Simulation summary

| Crystal | System | Functional | Remark | Binding energy (positive if bound) relative to interstitial H 4.9 Å into the amorphous Al2O3 (Fermi level at the VBM of SnO) [eV] | Binding energy (positive if bound) relative to interstitial H 4.9 Å into the amorphous Al2O3 (Fermi level at mid-gap of SnO) [eV] | Binding energy (positive if bound) relative to interstitial H 4.9 Å into the amorphous Al2O3 (Fermi level at the CBM of SnO) [eV] |
|---|---|---|---|---|---|---|
| O vacancy with added H near the interface of amorphous Al$_{2}$O$_{3}$ on SnO(001) | at a depth of 1.1 Å in amorphous Al$_{2}$O$_{3}$ from interface 1 | r2SCAN+rVV10 | one site in one model; a nearby site is lower; a lower state of another sort isn't counted; not checked against measurements | 0.72 | 0.72 | 0.72 |